formula & system & functional & remark & result \\
\hline
vitreous LaAlO$_{3}$ & reaction Al-O + H2 → Al-H + H-O of one molecule with one Al-O bond, one 1.71 Å bond screened for low product energy, nearest neighbours 4 O for the attacked Al and 1 Al plus 2 La for the leaving O, whose remaining bonds lie 128° and 130° from this one & r²SCAN+rVV10 & this method missed its lab check on reaction energies; a learned potential made the glass; other bonds change too; the search is unsure in glasses with a metal; the molecule splits at another bond first; the attacked bond doesn't fully break & E(product) − E(empty glass) − E(free molecule) -0.04 eV \\
gas-phase abstraction Rh(EtCp)(chd) + Br → Rh(cyclo[CH2CHCHCHCHCH])(EtCp) + HBr & chd: 1,3-cyclohexadiene & PW6B95-D3(BJ)//ωB97X-D3(BJ) & the same calculation in ωB97M-V missed its lab check on transition metals' reaction enthalpies & ΔH$_{rxn}$ at 298 K -29.8 kJ mol⁻¹ \\
As vacancy near the Al$_{2}$O$_{3}$/In-terminated InAs(001) interface & 5.1 Å into the InAs from interface 1, the upper cation-terminated (001) face of InAs against Al2O3, at a site bonded to 4 In, Fermi level at the VBM of InAs, against grey As & DFT-r2SCAN & one site in one model; not checked against measurements & formation energy (q = +1) 2.46 eV; formation energy (q = 0) 2.96 eV; formation energy (q = -1) 3.25 eV; formation energy (q = -2) 4.11 eV \\
CuI(110) & reaction Cu* + I* + CH4(g) → Cu(CH3)* + HI(g) at a top Cu atom (originally bonded to 3 I), 1.52 nm² cell & rev-vdW-DF2//r²SCAN+rVV10 & not checked against measurements; includes a rearrangement of the surface & reaction energy of ligand uptake 2.61 eV \\
the gas-phase ligand exchange Rh(CH2CHCH2)3 + Al(N(CH3)2)3 → Rh(CH2CHCH2)2(N(CH3)2) + Al(CH2CHCH2)(N(CH3)2)2 & - & transition-state theory with Eckart tunneling on PBE0-D3(BJ)//ωB97X-D3(BJ) & not checked against measurements; in ωB97M-V at 300 °C it's limited by the products' separation, so only an upper bound & common logarithm of the high-pressure limiting rate coefficient in cm³ molecule⁻¹ s⁻¹ at 100 °C -28.7; common logarithm of the high-pressure limiting rate coefficient in cm³ molecule⁻¹ s⁻¹ at 200 °C -24.3; common logarithm of the high-pressure limiting rate coefficient in cm³ molecule⁻¹ s⁻¹ at 300 °C -21.5; common logarithm of the high-pressure limiting rate coefficient in cm³ molecule⁻¹ s⁻¹ at 400 °C -20.0 \\
SiH$_{3}$CH$_{3}$ adsorbate on the Co/Si-terminated CoSi(100) slab with a pre-existing Si adlayer of 13.7 atoms nm⁻² & periodic surface cell of 1.17 square nanometres & rev-vdW-DF2 & - & carbon–hydrogen bond length in the adsorbate 1.10 Å; carbon–silicon bond length in the adsorbate 1.88 Å; silicon–hydrogen bond length in the adsorbate 1.50 Å \\
β-PbF2(111) & ligand transfer F* + SiHCl(CH3)2 → Cl* + SiHF(CH3)2, which hands Cl to a top Pb atom (originally bonded to 7 F), 1.35 nm² cell & ωB97M-V//r²SCAN+rVV10 & not checked against measurements; may include a rearrangement of the surface & energy of the adsorbed product state with respect to the separated reactants -1.24 eV \\
ZnO (zinc(II) oxide) & ($\mathrm{Li_{Zn}}$ + $\mathrm{Cu_{Zn}}$) complex, charge 0, spin 1, about Cs symmetry, nucleus: Zn with 4 O at 1.96 to 2.01 Å, 3.3 Å from the atom with the most spin, mean of 2 alike & r²SCAN on HSE06 geometries & the isotropic part lacks core polarization & ⁶⁷Zn isotropic hyperfine interaction A$_{iso}$ -3.48 MHz; b(⁶⁷Zn) (hyperfine convention A∥ = a + 2b) -0.37 MHz \\